DFT results

| crystal | case | theory | remark | result |
|---|---|---|---|---|
| otherwise chlorine-terminated Si(001)-2×1 surface | reaction Si3H8(g) → SiH(SiH3)2* + H* (dissociative adsorption) at the two atoms of one dimer (bare Si and bare Si), simulation cell of area 2.36 nm² | transition-state theory on HSE06-D3(BJ)//r2SCAN+rVV10 with a ωB97M-V cluster correction | r2SCAN+rVV10 missed its lab check on barriers | log10 of the rate of crossing the barrier in s⁻¹ (from the gas at 1 Torr, per free site, 400 °C) 4.0; log10 of the rate of crossing the barrier in s⁻¹ (from the gas at 1 Torr, per free site, 600 °C) 3.3; log10 of the rate of crossing the barrier in s⁻¹ (from the gas at 1 Torr, per free site, 800 °C) 2.9; log10 of the rate of crossing the barrier in s⁻¹ (from the gas at 1 Torr, per free site, 1000 °C) 2.6; log10 of the rate constant of crossing the barrier in s⁻¹ (from the adsorbed state, 400 °C) 10.1; log10 of the rate constant of crossing the barrier in s⁻¹ (from the adsorbed state, 600 °C) 10.7 |
| Si0.5Ge0.5(100)-(2×1) with its dimer atoms each bearing one F | etch step (*Si)2GeF2 + HF(g) → (*Si)GeF3 + *SiH (HF breaking the Ge-Si back bond; once the site has reacted with 1 F2), initial bond lengths at one Ge site: Ge–F 1.72 and 1.77 Å, Ge–Si 2.39 and 2.40 Å, cell area 1.22 nm² | transition-state theory on ωB97M-V//r2SCAN+rVV10 | r2SCAN+rVV10 missed its lab check on barriers; one random arrangement of the alloy | log10 of the rate of crossing the barrier in s⁻¹ (from the gas at 1 Torr, per free site, 25 °C) -24.2; log10 of the rate of crossing the barrier in s⁻¹ (from the gas at 1 Torr, per free site, 250 °C) -12.6; log10 of the rate of crossing the barrier in s⁻¹ (from the gas at 1 Torr, per free site, 600 °C) -6.3; log10 of the rate constant of crossing the barrier in s⁻¹ (from the adsorbed state, 25 °C) -22.6; log10 of the rate constant of crossing the barrier in s⁻¹ (from the adsorbed state, 250 °C) -7.5; log10 of the rate constant of crossing the barrier in s⁻¹ (from the adsorbed state, 600 °C) 0.6 |
| amorphous SiO2 with 4.1 OH per nm² | etch step (*O)3SiF + H2S(g) → (*O)2SiF(SH) + *OH (H2S breaking the Si-O back bond), at the Si that starts bonded to F at 1.58, O at 1.60, O at 1.61 and O at 1.63 Å, whose 1.63 Å bond breaks, 1.45 nm² cell | transition-state theory on HSE06-D3(BJ)//r2SCAN+rVV10 with a CCSD(T) cluster correction | r2SCAN+rVV10 missed its lab check on barriers; one patch of a glass that a learned potential made; one site of one small amorphous model; the reference surface relaxed to a lower form; the surface is metastable, as it has a lower form | log10 of the rate of crossing the barrier in s⁻¹ (from the gas at 1 Torr, per free site, 25 °C) -28.7; log10 of the rate of crossing the barrier in s⁻¹ (from the gas at 1 Torr, per free site, 250 °C) -15.6; log10 of the rate of crossing the barrier in s⁻¹ (from the gas at 1 Torr, per free site, 600 °C) -8.4; log10 of the rate constant of crossing the barrier in s⁻¹ (from the adsorbed state, 25 °C) -25.3; log10 of the rate constant of crossing the barrier in s⁻¹ (from the adsorbed state, 250 °C) -9.5; log10 of the rate constant of crossing the barrier in s⁻¹ (from the adsorbed state, 600 °C) -1.1 |